Calculated properties

When MgInAlO$_{4}$ [No. 160] is calculated with evGW@r2SCAN, the computed min. direct gap is 5.598 eV. When NaScBi$_{2}$O$_{6}$ [No. 146] (+3% biaxial strain in the (0001) plane) is calculated with r2SCAN+D3(BJ), the computed min. direct gap is 0.902 eV. We ran HSE06 on SrB$_{2}$Se$_{4}$ [No. 66] and found that its computed min. direct gap is 2.646 eV. When Pb$_{2}$CdSnTe$_{4}$ [No. 166] is calculated with r2SCAN, the computed min. direct gap is 0.820 eV. We ran MS-B86bl on sphalerite-type cadmium telluride (+3% shear strain between [001] and [110]) and found that its computed min. direct gap is 0.783 eV. In the lab, unstrained CdTe (F-43m) shows a band gap of 1.49 eV (300 K). We ran HSE06+D3 on AgNCO [No. 63] (remark: doubtful: it relaxed to a cell whose proportions differ from the given one's by over 8%) and found that its computed min. direct gap is 3.757 eV. When Ge (germanium) [No. 63] is calculated with HSE06, the computed min. direct gap is 0.829 eV. When Li4HgSb2 [R-3m] is calculated with AK13, the computed min. direct gap is 1.634 eV.